Calculated properties

Within PBEsol, K substituting for Ba (14-fold site) in Ba5Bi3 in P63/mcm (1 in 20) is found to have a ΔE_sub of 0.5 eV.

Within AM05, GeNb2Ru3Si2Ta in Amm2 is found to have a density of states N(E) averaged over approximately EF ± 0.4 eV of 0.692 states/eV per atom.